Calculated properties

## BaClHO [P6$_3$mc], on the lattice of BaHOBr
PBEsol results
calculated bandgap energy: 4.59 eV

## CaCd$_2$K$_2$Te$_4$ [C2/m]
HSE06 results
calculated bandgap energy: 2.10 eV

## AgCu2Br4 [I-4]
GFN1-xTB (tight binding) results
calculated bandgap energy: 0.00 eV

## Br$_6$Ga$_2$Pb [R3]
HSE06+D3 results
calculated bandgap energy: 3.43 eV

## AgCNO [P2$_1$/m], -3% uniaxial strain along [100]
HSE06+D3 results
calculated bandgap energy: 4.44 eV

## ordered In$_{0.8}$Al$_{0.2}$As [I-4m2]
HSE06 results
calculated bandgap energy: 0.76 eV

## C$_4$GeSi$_6$Sn [Cm]
LDA results
calculated bandgap energy: 0.00 eV

## WC-type MoN [P-6m2], +0.75% shear strain between [1-100] and [11-20]
HSE06 results
calculated bandgap energy: 0.00 eV
expt.: unstrained MoN (phase not stated): band gap 0 eV (a metal, no gap)

## GeSiSn [C2/m], -0.8% biaxial strain in the (100) plane
HSE06 results
calculated bandgap energy: 0.47 eV

## AuInNiSn [P3m1]
HSE06 results
calculated bandgap energy: 0.00 eV

## Ag$_2$Se [Cmcm]
HSE06 results
calculated bandgap energy: 1.43 eV
expt.: Ag2Se (phase not stated): band gap 0.15 eV (298 K, direct)

## TlIn3Br4 [Cmmm]
DD-RSH-CAM results
calculated bandgap energy: 2.09 eV

## ordered Sr$_{0.5}$Ca$_{0.5}$Cl$_2$ [P4/nmm], 2 + 2 superlattice
HSE06 results
calculated bandgap energy: 6.49 eV

## Lu$_2$N$_2$Zr [R-3m]
HSE06+D3(BJ) results
calculated bandgap energy: 0.00 eV

## AuNiY [Imma]
HSE06 results
calculated bandgap energy: 0.00 eV

## Al$_2$HgSe$_4$ [P-42m]
revTPSS results
calculated bandgap energy: 1.14 eV